Calculated properties

10-cation-layer free-standing (11-20) slab of hexagonal wurtzite GaN (P63mc), with 3 H2O taken up on each face per 29 Å² cell by r²SCAN+rVV10 (remark: not checked against measurements; some molecules are loosely bound and turn easily; sensitive to the arrangement of H) => average Bader charge q(OH) at sites with 1 nearest-neighbour cation on the face of lower vacuum level -0.66 e